At the r2SCAN shifted to the HSE06 gap level, Cs2VO4H (space group Cmc21) shows a refractive index at 589 nm (along a) of 1.75, a refractive index at 589 nm (along b) of 1.74 and a refractive index at 589 nm (along c) of 1.72.
According to r2SCAN+U shifted to the HSE06 gap, Na2TlMoF6 (space group P21/c) has a refractive index at 589 nm (perpendicular to the ab plane) of 1.64, a refractive index at 589 nm (along b) of 1.65 and a refractive index at 589 nm (along a) of 1.67.
According to r2SCAN shifted to the HSE06 gap, K3Nd2HoO6 (space group C2/m) has a refractive index at 589 nm (perpendicular to the ab plane) of 1.80, a refractive index at 589 nm (along a) of 1.89 and a refractive index at 589 nm (along b) of 1.89.
At the r2SCAN shifted to the HSE06 gap level, AgCO2N6 (space group P2/c) shows a refractive index at 589 nm (along b) of 1.82, a refractive index at 589 nm (nearly perpendicular to the ab plane) of 1.89 and a refractive index at 589 nm (at 6° from a) of 2.09.
At the r2SCAN shifted to the HSE06 gap level, Ba2Lu2O5 (space group P4/mmm) shows a refractive index at 589 nm (across c) of 1.98 and a refractive index at 589 nm (along c) of 2.05.
According to r2SCAN shifted to the HSE06 gap, Cs2NaZrOF5 (space group I4mm) has a refractive index at 589 nm (across c) of 1.56 and a refractive index at 589 nm (along c) of 1.64.
According to r2SCAN shifted to the HSE06 gap with spin–orbit coupling, Li2PbSnSeS3 (space group Cm) has a refractive index at 589 nm (at 28° from a) of 2.90, a refractive index at 589 nm (along b) of 3.08 and a refractive index at 589 nm (at 12° from c) of 3.14.
According to r2SCAN+U shifted to the HSE06 gap, Ba3Al2UO8 (space group P-3m1) has a refractive index at 589 nm (across c) of 1.88 and a refractive index at 589 nm (along c) of 1.92.
At the r2SCAN+rVV10 shifted to the HSE06 gap level, Rb2NaUSe4 (space group P2/m) shows a refractive index at 589 nm (at 53° from c) of 2.29, a refractive index at 589 nm (at 36° from a) of 2.61 and a refractive index at 589 nm (along b) of 2.76.
At the r2SCAN+rVV10 shifted to the HSE06 gap level, CaPtH2F8 (space group C2/m) shows a refractive index at 589 nm (along b) of 1.51, a refractive index at 589 nm (at 6° from a) of 1.54 and a refractive index at 589 nm (nearly perpendicular to the ab plane) of 1.61.
At the r2SCAN shifted to the HSE06 gap level, CdBeS2 (space group P-4m2) shows a refractive index at 589 nm (across c) of 2.35 and a refractive index at 589 nm (along c) of 2.45.
At the r2SCAN shifted to the HSE06 gap level, LiCeF5 (space group I41/a) shows a refractive index at 589 nm (across c) of 1.73 and a refractive index at 589 nm (along c) of 1.71.